Simulation summary

According to DFT (r2SCAN), orthorhombic V₂ZnSn₂ [Cmce, #64] has a density of 7.55 g/cm^3, a formation energy with respect to competing phases of 41 meV atom⁻¹, a cohesive energy of 3.54 eV per atom and a density of states at the Fermi level of 0.34 per eV per atom.

At the r2SCAN+rVV10 level, rhombohedral LiTi₂Te₄ [R3̄m, #166] shows a calculated electronic band gap of 0.00 eV.

According to r2SCAN+U, rhombohedral CrRh₃O₆ [R3̄m, #166] has a net spin moment of 0.00 μB/atom.

According to DFT (r2SCAN), orthorhombic Nb₇Ge₃ [Pnma, #62] has a ΔH_f of -0.47 eV per atom.